HSE06 hybrid DFT gives RbLiTlSe2 (No. 12) a calculated band gap of 0.00 eV.
HSE06 hybrid DFT predicts that EuBr2·H2O (Pnma) has a calculated band gap of 3.47 eV.
HSE06 hybrid DFT gives BiSe2 (No. 12) a calculated band gap of 0.79 eV.
HSE06 hybrid DFT predicts that Cs3Lu2Cl9 (No. 167) has a calculated band gap of 6.51 eV.
HSE06 hybrid DFT predicts that Li7Yb2CuN4 (Imm2) has a calculated band gap of 0.00 eV.
HSE06 hybrid DFT gives Mn2I5Br (No. 6) a calculated band gap of 0.23 eV.
r2SCAN meta-GGA gives CoNi5Al6 (No. 65) a calculated band gap of 0.00 eV.
r2SCAN meta-GGA gives HfRhZn3 (P21/m) a calculated band gap of 0.00 eV.
HSE06 hybrid DFT gives Bi8Se9 (No. 166) a calculated band gap of 0.00 eV.
r2SCAN+rVV10 gives Rb2TeSe2 (No. 44) a calculated band gap of 0.69 eV.
r2SCAN meta-GGA predicts that CaB2S4 (No. 9) has a calculated band gap of 2.90 eV.
r2SCAN+U predicts that CsNpF5 (C2/c) has a calculated band gap of 2.81 eV.
r2SCAN meta-GGA predicts that Ta5Mn24 (No. 217) has a calculated band gap of 0.00 eV.
r2SCAN+rVV10 predicts that Rb2TlScBr6 (No. 148) has a calculated band gap of 3.21 eV.
HSE06 hybrid DFT predicts that Li2CaGeSe4 (I-42m) has a calculated band gap of 2.11 eV.
HSE06 hybrid DFT predicts that BaMg2FeH8 (No. 164) has a calculated band gap of 3.52 eV.